BrCsF$_{6}$ (space group R$\bar{3}$m) by HSE06 => ΔH$_{f}$ -1.47 eV atom⁻¹
LaV2Si2C (space group P4/mmm) by PBEsol => ΔH$_{f}$ -0.67 eV atom⁻¹
MoPt$_{3}$S$_{8}$ (space group C2/m) by SevenNet-0 (machine-learned potential) (remark: doubtful: it includes the strain energy of another functional's geometry) => ΔH$_{f}$ -0.38 eV atom⁻¹
KrF2 (space group Fm-3m) by r2SCAN+D3(BJ) => ΔH$_{f}$ 0.76 eV atom⁻¹; vs lab value: KrF2 (solid): formation enthalpy = 18.8 kJ/mol (298 K)
LiLa2AuO2Se2 (space group P-4m2) by MACE-MPA-0+D3(BJ) (machine-learned potential) => ΔH$_{f}$ -2.34 eV atom⁻¹
CHf$_{6}$ (space group P$\bar{3}$1m) by PBEsol => ΔH$_{f}$ -0.25 eV atom⁻¹
B$_{2}$Fe$_{2}$Li (space group I4/mmm) by LDA => ΔH$_{f}$ -0.14 eV atom⁻¹
CsLiCdSe2 (space group Cm) by r2SCAN => ΔH$_{f}$ -1.23 eV atom⁻¹
C$_{5}$H$_{4}$P$_{2}$O$_{3}$Se$_{2}$ (space group P$\bar{1}$) by LDA (remark: doubtful: it includes the strain energy of another functional's geometry) => ΔH$_{f}$ -0.12 eV atom⁻¹
Fe$_{2}$P$_{4}$RhRu (space group Pm) by MACE-MPA-0 (machine-learned potential) => ΔH$_{f}$ -0.58 eV atom⁻¹
Ag$_{5}$Si (space group P$\bar{6}$2m) by HSE06 (remark: doubtful: it includes the strain energy of another functional's geometry) => ΔH$_{f}$ 0.14 eV atom⁻¹
TiPt9Cu2 (space group I4/mmm), I4/mmm order with 56% unlike pairs by BEEF-vdW (remark: doubtful: it includes the strain energy of another functional's geometry) => ΔH$_{f}$ -0.34 eV atom⁻¹
Al$_{5}$Co$_{2}$Cu$_{2}$Ir (space group C2/m) by MACE-MPA-0 (machine-learned potential) => ΔH$_{f}$ -0.42 eV atom⁻¹
BaBiKTe$_{3}$ (space group P2$_{1}$/m) by SCAN+rVV10 (remark: doubtful: it includes the strain energy of another functional's geometry) => ΔH$_{f}$ -1.05 eV atom⁻¹
Ca$_{2}$HfMoO$_{6}$ (space group Fm$\bar{3}$m) by LDA => ΔH$_{f}$ -3.23 eV atom⁻¹
Cd$_{2}$Hf$_{7}$O$_{16}$ (space group R$\bar{3}$) by SevenNet-0 (machine-learned potential) => ΔH$_{f}$ -3.15 eV atom⁻¹
C$_{3}$Zn$_{2}$Zr$_{5}$ (space group R$\bar{3}$m) by optB86b-vdW (remark: doubtful: it includes the strain energy of another functional's geometry) => ΔH$_{f}$ -0.68 eV atom⁻¹
C$_{2}$N$_{2}$Nb$_{3}$V (space group P3m1) by MACE-MPA-0 (machine-learned potential) => ΔH$_{f}$ -0.53 eV atom⁻¹
AgAl$_{3}$Cu$_{3}$ (space group I4mm) by r2SCAN => ΔH$_{f}$ -0.11 eV atom⁻¹
AgPd$_{2}$Sr$_{2}$ (space group C2/c) by MACE-MPA-0 (machine-learned potential) => ΔH$_{f}$ -0.55 eV atom⁻¹
CaAuBi (space group P63/mmc) by SCAN => ΔH$_{f}$ -0.78 eV atom⁻¹
Pt$_{8}$Zr (space group I4/mmm) by r2SCAN-L => ΔH$_{f}$ -0.51 eV atom⁻¹
Ni$_{2}$Ru (space group P2/m) by r2SCAN (remark: doubtful: it includes the strain energy of another functional's geometry) => ΔH$_{f}$ 0.15 eV atom⁻¹
In3B3PSb5 (space group Pmm2) by HSE06 (remark: doubtful: it includes the strain energy of another functional's geometry) => ΔH$_{f}$ 0.67 eV atom⁻¹